Simulation summary

| Formula | Symmetry | Method | Remark | E_mix (ref. GeSc2Te4 and GeBi2Te4, both I-4m2) [meV per atom] |
|---|---|---|---|---|
| tetragonal GeScBiTe4 | I-4m2, No. 119 | r²SCAN | doubtful: the cell and its end members may not have kept one structure | 18.52 |